Calculated properties

rhombohedral ZnHf (R$\bar{3}$m) by r2SCAN meta-GGA → calculated density 11.47 g/cc, energy relative to competing phases 14 meV per atom, cohesive energy E$_c$ 4.15 eV atom⁻¹, DOS at E$_F$ 0.60 per eV per atom